Calculated properties

1. Sc4SiS3 (I4/mmm, tetragonal): DFT-r2SCAN elastic constant (C11) 232 GPa, elastic constant (C12) 33.5 GPa, elastic constant (C13) 33.4 GPa, elastic constant (C33) 213 GPa, elastic constant (C44) 51.8 GPa, elastic constant (C66) 52.3 GPa
2. GeSbS (C2/m, monoclinic): r2SCAN+rVV10 elastic constant (C44) 4.9 GPa, elastic constant (C55) 15.9 GPa, elastic constant (C66) 1.8 GPa, elastic constant (C15) -1.9 GPa, elastic constant (C25) -0.6 GPa, elastic constant (C35) -6.4 GPa
3. La2RhGa3 (Cm): DFT-r2SCAN elastic constant (C46) 12.3 GPa
4. Tm5(BO3)2F9 (C2/c, monoclinic): DFT-r2SCAN elastic constant (C11) 174 GPa, elastic constant (C12) 98.3 GPa, elastic constant (C13) 81.0 GPa, elastic constant (C22) 236 GPa, elastic constant (C23) 121 GPa, elastic constant (C33) 281 GPa